DFT results

## cubic CsO4Cl (F-43m), (001) surface, 4.0 Å film
MACE-MPA-0 (machine-learned potential) results
surface energy γ: 0.1 J/m2

## NaAlSi (P4/nmm), neutral Na vacancy, cell size N_atoms = 24
rSCAN results
average DOS within approximately ±0.4 eV of the Fermi level: 0.182 states/eV per atom

## CoPtNi, film, in (001) orientation,, t_film ≈ 13 Å, surface ∥ parent {0001}_hex, Au replacing the outermost Pt
DFT (PBE) results
nearest-neighbor distance averaged over all atoms: 2.527 Å
vertical distance between the top and bottom atoms: 10.93 Å
nearest-neighbour distance from a substitution site to the rest of the slab: 2.616 Å

## lanthanum hexaboride (Pm3̄m), Zr dopant on a La site, sublattice concentration 1/4
AM05 results
remark: doubtful: it includes the strain energy of another functional's geometry
substitutional energy: 3.1 eV

## InGaAsSb (Pmm2), (010) surface plane, 11.0 Å thick
HSEsol results
VBM depth below vacuum: 4.9 eV

## InGaP₂ (Cm)
DFT (PBE) results
atomic volume: 24 Å3/atom

## baddeleyite-type TaNO, (001) surface plane, 7.7 Å thick
vdW-DF-C09 results
VBM depth below vacuum: 6.7 eV

## Sn₂Si₃CGe₄ (Imm2)
PBE+D3 results
average DOS within approximately ±0.4 eV of the Fermi level: 0.139 states/eV per atom